DFT results

| compound | symmetry | case | theory | remark | result | measured |
|---|---|---|---|---|---|---|
| AlN | F4̄3m | - | HSE06+SOC | - | computed band gap 4.52 eV | band gap = 5.34 eV (zinc blende, indirect) |
| HfWSi₄ | C2/m | - | PBEsol | - | density of states within about 0.2 eV of the Fermi level 0.289 states/eV per atom | - |
| CdHgZn₂S₄ | P3m1 | (0001)-plane biaxial strain: -2% | PBE | - | hole mass (harmonic mean over directions) 0.311 m_e; energy relative to the unstrained cell 6.305 meV/atom; mean in-plane stress, positive in tension -2.110 GPa | - |
| ScTaO₄ | C2/c | - | SevenNet-l3i5+D3(BJ) (machine-learned potential) | - | formation energy -3.19 eV/atom | - |
| SnGeSi | P3m1 | [0001] axis strained uniaxially by -2.4% | PBE | - | volume 26.2 Å³/atom | - |
| HfSiO₄ | Cmmm | constrained to the TiSiO₄ lattice | PBEsol | - | lowest optical phonon at the zone centre (negative if imaginary) -81.13 cm⁻¹; mean electronic relative permittivity 4.294; long-wavelength refractive index (mean over directions) 2.072 | unstrained HfSiO4 (phase not stated): electronic permittivity = 3.8 |
| Rb₆GaAlO₆ | Cm | - | MACE-MPA-0 (machine-learned potential) | - | lowest optical phonon at the zone centre (negative if imaginary) 37.49 cm⁻¹ | - |
| Hf₃GeO₈ | P2/m | P = 3 GPa | WC | - | hole mass (harmonic mean over directions) 1.792 m_e | - |
| Hf₂Zr₃VN₆ | C2 | uniaxial strain ∥ [010]: +3%, transverse dimensions constant | MACE-MPA-0 (machine-learned potential) | - | energy relative to the unstrained cell 11.99 meV/atom; uniaxial stress, positive in tension 10.66 GPa | - |
| Zr4S3Se5 | P3m1 | - | PET-MAD-S 1.6 (machine-learned potential) | doubtful: it includes the strain energy of another functional's geometry | formation energy -1.66 eV/atom | - |
| ScBi₂AlO₆ | R3 | (0001)-plane biaxial strain: +3% | SCAN | doubtful | hole mass (harmonic mean over directions) 2.399 m_e | - |
| CoNiGe₂ | Pmc2₁ | (100)-plane biaxial strain: -2% | PBE | - | energy relative to the unstrained cell 5.038 meV/atom; mean in-plane stress, positive in tension -3.258 GPa | - |